DFT results

* Cd3S2Se in Imm2, (010) surface, 12.6 Å film: TPSS (remark: doubtful: it includes the strain energy of another functional's geometry) surface energy 0.34 J/m²